Computed values

monoclinic Al₂B₆Cr₆Ga (C2/m, No. 12) (+3% (100) biaxial strain, out-of-plane dimension fixed) was studied in DFT (r2SCAN), where its electronic density of states near the Fermi level (within about 0.4 eV) equals 0.638 states/eV per atom, its energy difference ΔE with respect to the unstrained lattice equals 28.91 meV per atom and its ⟨σ_∥⟩ (tension positive) equals 15.37 GPa.